Calculated properties

hexagonal La2O3 (P-3m1), Co-on-La substitution, charge +3, spin 5/2, about Cs symmetry, nucleus: La with 7 O at 2.32 to 2.75 Å, 3.4 Å from the atom with the most spin, mean of 2 alike | HSE06 (remark: hardly checked against measurements for such a metal; a lower, rearranged state exists; the isotropic part lacks core polarization) | isotropic ¹³⁹La hyperfine coupling a: 6.99 MHz | axial ¹³⁹La hyperfine coupling b (A∥ = a + 2b): 1.79 MHz